First-principles data

Task: estimate the RPBE//r²SCAN+rVV10 result for the reaction Si4H10(g) → Si2H5* + Si2H5* (dissociative adsorption; Si2H5 goes to the Ge rest atom and Si2H5 to the Ge adatom) at an adatom and the nearest rest atom (bare Ge and bare Ge) on clean adatom-covered Ge(111)-(2×2) surface (1.66 nm² cell) (remark: r2SCAN+rVV10 missed its lab check on barriers).
Answer: activation energy from the adsorbed state 0.88 eV, ETS relative to separated reactants 1.23 eV, reverse barrier height Eb,rev 1.57 eV and overall kinetic barrier (largest cumulative energy climb between any state and a later one) 1.23 eV

Task: estimate the rev-vdW-DF2//r²SCAN+rVV10 result for the reaction O-Mg(C5H5)* + H2O2 → O-Mg(OOH)* + CpH (co-reactant's ligand exchange; following O-H* + MgCp2 → O-Mg(C5H5)* + CpH; the grafted Mg is bonded to one O and one OH of the surface) on α-cristobalite SiO2(101) with 4.9 single silanols per nm² (1.63 nm² cell) (remark: r2SCAN+rVV10 missed its lab check on barriers; a lower path may exist).
Answer: activation energy from the adsorbed state 0.32 eV, TS energy relative to isolated reactants -0.53 eV, transition-state energy relative to the adsorbed products 0.43 eV and largest energy rise from any state to any later state along the reaction coordinate, including product desorption 0.66 eV

Q: What does r²SCAN+rVV10 give for the etch step (*N)2(*NH)SiF + HF(g) + H2O(g) → (*N)2SiF2···*NH2 + H2O(g) (HF adding across the Si-N back bond (to *NH), with H2O as the proton's relay; biaxially strained by -2%) on β-Si₃N₄(0001) (NH₂: 6.0 nm⁻², NH: 6.0 nm⁻²) (1.44 nm² cell) (remark: this method missed its lab check on barriers; other bonds change too)?
A: The activation energy from the adsorbed state is 1.27 eV, the TS energy relative to isolated reactants is -0.10 eV, the back-reaction barrier from an intermediate is 0.81 eV and the overall activation barrier including desorption (largest uphill energy difference from any state to a later one) is 1.53 eV.

Task: estimate the r²SCAN+rVV10 result for the reaction O-H* + (O)2AlEt* → (O)3Al* + C2H6 (later ligand exchange; following O-H* + AlEt3 → O-AlEt2* + C2H6 and then O-H* + O-AlEt2* → (O)2AlEt* + C2H6; the grafted Al is bonded to two O and one OH of the surface) on hydroxylated (0001) surface of α-Al₂O₃ with a bridging OH density of 15.3 nm⁻² (1.37 nm² cell) (remark: this method missed its lab check on barriers).
Answer: barrier height 1.04 eV and barrier for the back reaction of the adsorbed products 1.31 eV

Q: What does RPBE//r²SCAN+rVV10 give for the reaction OH* + H2S → SH* + H2O (surface group's replacement) on hydroxylated β-Ga2O3(010), with 5.8 terminal OH and 5.8 bridging OH per nm² (1.37 nm² cell) (remark: not checked against measurements; the barrier may be largely the molecule's release from another site)?
A: The activation energy from the adsorbed state is 0.35 eV, the ETS relative to separated reactants is 0.47 eV, the barrier for the back reaction of the adsorbed products is 0.35 eV and the overall barrier height, largest energy difference between any state and a later, higher one, counting desorption is 0.47 eV.

Q: What does RPBE//r²SCAN+rVV10 give for the etch step (*Si)(*SiH)SiF2 + HF(g) + NH3(g) → (*Si)SiF3 + *SiH2 + NH3(g) (HF breaking the Si-Si chain bond, with NH3 as the proton's relay; once the site has reacted with 1 HF) on H-terminated Si(110) (one H per surface Si atom) (1.25 nm² cell) (remark: r2SCAN+rVV10 missed its lab check on barriers)?
A: The activation energy from the adsorbed state is 1.33 eV.

Q: What does HSE06-D3(BJ)//r²SCAN+rVV10 give for the reaction I* + H* → HI(g) (recombinative desorption) at an adatom and the nearest rest atom (Ge-I and Ge-H) on otherwise clean Si(111)-(2×2) with adatoms (1.54 nm² cell) (remark: r2SCAN+rVV10 missed its lab check on barriers; no saddle was found)?
A: The barrier height is 2.08 eV.